DFT results

Ba₄SrAu₂S₇O (Cm, monoclinic) ((100) plane strained biaxially by +1.5%) was studied in PET-MAD-S 1.6 (machine-learned potential) (remark: without LO-TO splitting), where its highest zone-center phonon equals 484 cm-1.
Ba2HfPdO6 (Fm-3m) was studied in DFT (PBEsol) (remark: without LO-TO splitting), where its highest zone-center phonon equals 766 cm-1.
Sc2AlN3 (I4/mmm) was studied in PET-MAD-S 1.6+D3(BJ) (machine-learned potential) (remark: without LO-TO splitting), where its highest zone-center phonon equals 742 cm-1.
Within vdW-DF-cx, MoSi2-type Zr2Pd (I4/mmm) (remark: without LO-TO splitting) is found to have a highest zone-center phonon of 232 cm-1.
calcium ferrite-type CaAl2O4 (Pnma) was studied in DFT (PBEsol) (remark: without LO-TO splitting), where its highest zone-center phonon equals 769 cm-1.
Within DFT (PBEsol), MgAg₂GeSe₄ (I4̄, tetragonal) (+0.8% strain applied along the [100] axis) (remark: without LO-TO splitting) is found to have a highest zone-center phonon of 276 cm-1.
Within SevenNet-0 (machine-learned potential), Pb₃SnS₄ (R3̄m, rhombohedral) ((0001) biaxial strain, ε∥ = +2.4%, ε⊥ = 0) (remark: without LO-TO splitting) is found to have a highest zone-center phonon of 218 cm-1.
ordered Ba₂CdSb₁.₅P₀.₅ (Cm, monoclinic) was studied in PET-MAD-S 1.6 (machine-learned potential) (remark: without LO-TO splitting), where its highest zone-center phonon equals 226 cm-1.
Within DFT (r2SCAN), NiAs-type niobium(II) sulfide ((101̄0) plane strained biaxially by +3%) (remark: without LO-TO splitting) is found to have a highest zone-center phonon of 346 cm-1.
Within DFT (PBEsol), Sc₂O₂Se (P3̄m1, trigonal) (remark: doubtful; without LO-TO splitting) is found to have a highest zone-center phonon of 496 cm-1.
PbZn₄S₂Se₃ (R3m, rhombohedral) was studied in DFT (PBEsol) (remark: without LO-TO splitting), where its highest zone-center phonon equals 328 cm-1.
Within DFT (LDA), ordered CdSn₀.₅Si₀.₅As₂ (I4̄2m, tetragonal) (remark: without LO-TO splitting) is found to have a highest zone-center phonon of 389 cm-1.
AuAg₄ (I4/m, tetragonal) was studied in PET-OMat-S (machine-learned potential) (remark: without LO-TO splitting), where its highest zone-center phonon equals 140 cm-1.
Sn₂PbSiO₈ (Imm2, orthorhombic) was studied in DFT (r2SCAN) (remark: without LO-TO splitting), where its highest zone-center phonon equals 799 cm-1.
InGaScP₃ (P6₃mc, hexagonal) (same cell size and shape as InGaAlP₃) was studied in DFT (r2SCAN) (remark: without LO-TO splitting), where its highest zone-center phonon equals 429 cm-1.
ordered In₀.₇₅Al₀.₂₅Sb₀.₂₅P₀.₂₅As₀.₅ (Cm, monoclinic) was studied in DFT (LDA) (remark: without LO-TO splitting), where its highest zone-center phonon equals 368 cm-1.